Simulation summary

| crystal | case | theory | remark | result |
|---|---|---|---|---|
| Si(100)-(2×1) with H-Si-Si-H surface dimers | reaction Si-H* + Si2Cl6 → Si-Si(SiCl3)Cl2* + HCl (ligand exchange on a hydrogen-ended surface; SiCl3 = trichlorosilyl), 1.18 nm² cell | transition-state theory on ωB97M-V//r2SCAN+rVV10 with a CCSD(T) cluster correction | not checked against measurements | log₁₀ of the rate of crossing the barrier from the gas, per free site, in s⁻¹, at p = 1 Torr and T = 100 °C -19.8; log₁₀ of the rate of crossing the barrier from the gas, per free site, in s⁻¹, at p = 1 Torr and T = 200 °C -15.5; log₁₀ of the rate of crossing the barrier from the gas, per free site, in s⁻¹, at p = 1 Torr and T = 300 °C -12.6; log₁₀ of the rate of crossing the barrier from the gas, per free site, in s⁻¹, at p = 1 Torr and T = 400 °C -10.5; log10(k/s⁻¹) from the adsorbed state at 100 °C -15.0; log10(k/s⁻¹) from the adsorbed state at 200 °C -9.0 |
| clean Si(001)-2×1 with one Ge atom just underneath the site | reaction SiH4(g) → SiH3* + H* (dissociative adsorption) at the two atoms of one dimer (bare Si and bare Si), 2.36 nm² cell | transition-state theory on rev-vdW-DF2//r2SCAN+rVV10 | r2SCAN+rVV10 missed its lab check on barriers | log₁₀ of the rate of crossing the barrier from the gas, per free site, in s⁻¹, at p = 1 Torr and T = 400 °C 2.8; log₁₀ of the rate of crossing the barrier from the gas, per free site, in s⁻¹, at p = 1 Torr and T = 600 °C 2.9; log₁₀ of the rate of crossing the barrier from the gas, per free site, in s⁻¹, at p = 1 Torr and T = 800 °C 3.0; log₁₀ of the rate of crossing the barrier from the gas, per free site, in s⁻¹, at p = 1 Torr and T = 1000 °C 3.1; log10(k/s⁻¹) from the adsorbed state at 400 °C 9.8; log10(k/s⁻¹) from the adsorbed state at 600 °C 10.3 |
| non-crystalline SiO<sub>2</sub> carrying 4.1 Si-CH<sub>3</sub> moieties per nm² | etch step (*O)3Si(CH3) + HCl(g) → (*O)2SiCl(CH3) + *OH (HCl breaking the Si-O back bond), at the Si that starts bonded to O at 1.61, O at 1.64, O at 1.66 and C at 1.84 Å, whose 1.66 Å bond breaks, 1.45 nm² cell | transition-state theory on RPBE//r2SCAN+rVV10 | r2SCAN+rVV10 missed its lab check on barriers; may include the release of crowding strain; one patch of a glass that a learned potential made; one site of one small amorphous model | base-10 logarithm of the reaction rate in s⁻¹ per unoccupied site, starting from the gaseous reactant at 1 Torr and 25 °C -22.9; base-10 logarithm of the reaction rate in s⁻¹ per unoccupied site, starting from the gaseous reactant at 1 Torr and 250 °C -12.1; base-10 logarithm of the reaction rate in s⁻¹ per unoccupied site, starting from the gaseous reactant at 1 Torr and 600 °C -6.3 |
| Ge(110), with one H on each top Ge atom | etch step (*Ge)(*GeH)2GeH + H2O(g) → (*Ge)(*GeH)GeH(OH) + *GeH2 (H2O breaking the Ge-Ge chain bond), 1.36 nm² cell | transition-state theory on HSE06-D3(BJ)//r2SCAN+rVV10 | r2SCAN+rVV10 missed its lab check on barriers | base-10 logarithm of the reaction rate in s⁻¹ per unoccupied site, starting from the gaseous reactant at 1 Torr and 25 °C -27.3; base-10 logarithm of the reaction rate in s⁻¹ per unoccupied site, starting from the gaseous reactant at 1 Torr and 250 °C -14.5; base-10 logarithm of the reaction rate in s⁻¹ per unoccupied site, starting from the gaseous reactant at 1 Torr and 600 °C -7.6; log10(k/s⁻¹) for barrier crossing from the adsorbed state at 25 °C -20.6 |
| fluorinated α-Al<sub>2</sub>O<sub>3</sub> (0001) surface with an F coverage of 15.3 nm⁻² | ligand transfer F* + SiCl3(CH3) → Cl* + SiFCl2(CH3), which hands Cl to a top Al atom (originally bonded to 3 O and 3 F), 1.37 nm² cell | transition-state theory on HSE06-D3(BJ)//r2SCAN+rVV10 | r2SCAN+rVV10 missed its lab check on barriers; a higher saddle may lie on the way; a surface atom is also pulled from its site | log10 of the rate per vacant site in s⁻¹ for barrier crossing from the gas phase, 1 Torr and 150 °C -31.3; log10 of the rate per vacant site in s⁻¹ for barrier crossing from the gas phase, 1 Torr and 250 °C -25.0; log10 of the rate per vacant site in s⁻¹ for barrier crossing from the gas phase, 1 Torr and 350 °C -20.7; log10(k/s⁻¹) from the adsorbed state at 150 °C -24.7; log10(k/s⁻¹) from the adsorbed state at 250 °C -17.6; log10(k/s⁻¹) from the adsorbed state at 350 °C -12.8 |
| β-Si3N4(0001) with 6.0 NH2 and 6.0 NH per nm² | reaction N-BCl2* + N2H4 → N-BCl(NHNH2)* + HCl (co-reactant's ligand exchange; following N-H* + BCl3 → N-BCl2* + HCl; the grafted B is bonded to one NH of the surface), 1.50 nm² cell | transition-state theory on ωB97M-V//r2SCAN+rVV10 with a CCSD(T) cluster correction | r2SCAN+rVV10 missed its lab check on barriers; the products lie above the transition state | log₁₀ of the rate of crossing the barrier from the gas, per free site, in s⁻¹, at p = 1 Torr and T = 200 °C 4.5; log₁₀ of the rate of crossing the barrier from the gas, per free site, in s⁻¹, at p = 1 Torr and T = 300 °C 3.8; log₁₀ of the rate of crossing the barrier from the gas, per free site, in s⁻¹, at p = 1 Torr and T = 400 °C 3.3; log10(k/s⁻¹) from the adsorbed state at 100 °C 4.3; log10(k/s⁻¹) from the adsorbed state at 200 °C 6.1; log10(k/s⁻¹) from the adsorbed state at 300 °C 7.4 |
| hydroxylated anatase TiO2(001), with 4.7 terminal OH per nm² | reaction O-H* + InMe3 → O-InMe2* + CH4 (first ligand exchange), 1.28 nm² cell | transition-state theory on ωB97M-V//r2SCAN+rVV10 | r2SCAN+rVV10 missed its lab check on barriers | log₁₀ of the rate of crossing the barrier from the gas, per free site, in s⁻¹, at p = 1 Torr and T = 100 °C 4.2; log₁₀ of the rate of crossing the barrier from the gas, per free site, in s⁻¹, at p = 1 Torr and T = 200 °C 3.3; log₁₀ of the rate of crossing the barrier from the gas, per free site, in s⁻¹, at p = 1 Torr and T = 300 °C 2.6; log₁₀ of the rate of crossing the barrier from the gas, per free site, in s⁻¹, at p = 1 Torr and T = 400 °C 2.2; log10(k/s⁻¹) from the adsorbed state at 100 °C 5.6; log10(k/s⁻¹) from the adsorbed state at 200 °C 7.2 |
| otherwise bare AlN(11-20) | reaction NH3(g) + H* → NH2* + H2(g) (exchange with a surface group; the molecule's H atom bonds to the surface group's H atom, and the rest of the molecule stays on the surface) at a surface Al atom, 1.07 nm² cell | transition-state theory on rev-vdW-DF2//r2SCAN+rVV10 | not checked against measurements; a higher saddle may lie on the way; the barrier may be largely the molecule's release from another site | log₁₀ of the rate of crossing the barrier from the gas, per free site, in s⁻¹, at p = 1 Torr and T = 1100 °C 3.5; log₁₀ of the rate of crossing the barrier from the gas, per free site, in s⁻¹, at p = 1 Torr and T = 1350 °C 3.4; log₁₀ of the rate of crossing the barrier from the gas, per free site, in s⁻¹, at p = 1 Torr and T = 1600 °C 3.3; log10(k/s⁻¹) from the adsorbed state at 1100 °C 7.5; log10(k/s⁻¹) from the adsorbed state at 1350 °C 8.4; log10(k/s⁻¹) from the adsorbed state at 1600 °C 9.0 |